Simulation summary

According to HSE06 ΔSCF on r²SCAN+rVV10 geometries, a C atom (in a molecule with no bond to the surface; bonded to 3 H and Hf) of intact adsorbed Hf(MeCp)2Me(OMe) on amorphous SiO$_2$ surface with Si-CH$_3$ species at an areal density of 4.1 nm⁻² (surface coverage 0.69 nm⁻²) (remark: its lab check passed, but had no case like this; one small patch, and a learned potential made the glass) has an E$_B$(C 1s) (adsorbate-free surface E$_{vac}$ = 0, calibrated to one experimental line) of 287.51 eV.